Computed values

* rhombohedral Cs3Y2(NH2)9 [R-3c], (11-20) facet, terminated by 2 H, with 2 H and 2 Cs beneath: r²SCAN tensile surface stress averaged over directions 0.2 N/m
* BaBAsS4 [Pnma], (001) surface, ending in Ba over 2 S: r2SCAN+rVV10 tensile surface stress averaged over directions 0.1 N/m
* tetragonal LaRh2Ge2 (lanthanum rhodium germanide) [I4/mmm], (101) facet, terminated by a half-occupied layer of La, with Rh beneath: r²SCAN tensile surface stress averaged over directions 0.4 N/m
* CrB-type YSi [Cmcm], (110) surface, ending in Y over Si: r²SCAN tensile surface stress averaged over directions 1.1 N/m
* rhombohedral intermetallic Sr2LaMg9 [R-3m], (0001) facet, terminated by a half-occupied layer of Mg, with Sr beneath: r²SCAN tensile surface stress averaged over directions 0.7 N/m
* Heusler AgAuZn2, (111) facet, terminated by a half-occupied layer of Ag, with Zn beneath: r²SCAN tensile surface stress averaged over directions 1.7 N/m
* rhombohedral Sc6WO12 (scandium tungsten oxide) [R-3], (11-20) facet, Sc-terminated, with O, O, Sc and O beneath: r²SCAN tensile surface stress averaged over directions 0.3 N/m
* triclinic Ca2CoRhO6 (calcium cobalt rhodium oxide) [P-1], (010) facet, terminated by a half-occupied layer of Co, with O beneath: r²SCAN tensile surface stress averaged over directions -1.2 N/m
* monoclinic La3BCCl3 [P2_1/m], (001) facet, LaCl-terminated, with Cl beneath: r²SCAN tensile surface stress averaged over directions -0.3 N/m
* trigonal LaYNi2P2 (lanthanum yttrium nickel phosphide) [P-3m1], (0001) facet, terminated by a half-occupied layer of La, with NiP beneath: r²SCAN tensile surface stress averaged over directions 0.9 N/m
* Co3Ga [Fm-3m], (100) surface, ending in half a plane of Co over CoGa: r²SCAN tensile surface stress averaged over directions 1.6 N/m
* triclinic CaNbO4 (calcium niobium oxide) [P-1], (100) facet, O-terminated, with O and Ca beneath: r²SCAN tensile surface stress averaged over directions 0.9 N/m
* orthorhombic intermetallic La2Ni2In [Pbam], (100) facet, La-terminated, with Ni beneath: r²SCAN tensile surface stress averaged over directions 0.7 N/m
* tetragonal intermetallic V4Zn5 [I4/mmm], (101) facet, terminated by a half-occupied layer of V2Zn, with VZn2 beneath: r²SCAN tensile surface stress averaged over directions 1.4 N/m
* SrAg2SnSe2S2 [C2], (001) surface, ending in half a plane of Sr over Se, Ag and SnS: r2SCAN+rVV10 tensile surface stress averaged over directions 0.3 N/m
* B2 stannous telluride, (111) facet, terminated by a half-occupied layer of Te, with Sn beneath: r2SCAN+rVV10 tensile surface stress averaged over directions 1.8 N/m